First-principles data

HSE06 gives CaAl2TiO6 in R-3 a theoretical energy band gap of 5.06 eV.